Computed values

| crystal | case | functional | TS bond distance Ge-Si, shorter of the two bonds formed in the reaction [angstrom] | distance between Ge and Si at the transition state, the longer of two bonds the reaction forms [angstrom] | TS bond length of the Ge–Ge bond that is cleaved [angstrom] | lower bound on the TS imaginary frequency [1/cm] |
|---|---|---|---|---|---|---|
| otherwise Br-passivated Si(001)-2×1 surface | reaction Ge2H6(g) → GeH3* + GeH3* (dissociative adsorption) at the two atoms of one dimer (bare Si and bare Si), A = 2.36 nm² per surface cell | r2SCAN+rVV10 | 2.92 | 3.33 | 2.57 | 40 |